First-principles data

| Compound | Space group | Functional | Remark | Energy of mixing from ScCu5 and ScAg5 in the F-43m structure [meV/atom] |
|---|---|---|---|---|
| rhombohedral ScCuAg4 | R3m | PET-MAD-S 1.6 (machine-learned potential) | doubtful: the cell and its end members may not have kept one structure | 7.600 |